RbInO2 (R-3m, #166) / r2SCANh / volume: 15.4 Å³/atom
MgBe2H6 (C2/m) / HSE / computed band gap: 3.36 eV
LiScCo4 (F-43m, #216) / the learned potential PET-OMATPES, at its own relaxed structure and not DFT's / volume in a learned potential, at its own relaxed structure: 13.06 Å³ per atom / formation energy in a learned potential, at its own relaxed structures: -0.101 eV per atom / energy above rivals in a learned potential, at its own relaxed structures: 40 meV per atom
AgIO3 (P2_12_12_1, #19) / r²SCAN / density: 5.96 g/cm³ / energy above competing phases: 26 meV/atom / cohesive energy: 2.82 eV/atom; vs measured: AgIO3 (orthorhombic, Pca21): density 5.89 g/cm³
Ta4Ir2B11 (P-3m1, #164), treated as non-magnetic / GGA-PBE / density: 12.38 g/cm³ / cohesive energy: 7.30 eV/atom / states at Fermi level: 0.20 per eV per atom
La2Pd2Cu15 (C2/m) / r²SCAN / net moment: 0.00 μB/atom
Ba3Pt3F16 (P-1) / derived from G₀W₀@HSE06 / widening of HSE06's gap by G0W0: 2.55 eV
MgAuIn (Pnma) / r²SCAN / volume: 20.6 Å³/atom
ordered Mg2.5Cd0.5Sb2 (P3m1, #156) / HSE / volume: 26.2 Å³/atom
Cs3Au4Ga (Pmmn, #59) / r²SCAN / computed band gap: 0.00 eV
GdPt2Ge2 (C2/m) / r²SCAN / density: 12.34 g/cm³ / energy above competing phases: 14 meV/atom / cohesive energy: 5.56 eV/atom / states at Fermi level: 0.46 per eV per atom
Er11Au3 (P2_1/m, #11) / r²SCAN (remark: 4f moments left out; the magnetic order is undecided) / largest atomic moment: 0.20 μB / magnetisation: 0.04 T / size of the spin polarisation at Fermi level: 8 %
InPaF6 (R-3, #148) / HSE / computed least direct gap: 3.46 eV
NaInS2 (R-3m, #166) / G₀W₀@r2SCAN / computed excess of the least direct gap over the band gap by G0W0, before the exciton: 0.24 eV
TlFeI3 (Pnma) / r2SCAN+U / computed band gap: 2.36 eV
Be3Mn2O5 (Cmc2_1, #36) / r2SCAN+U+rVV10 / computed band gap: 2.80 eV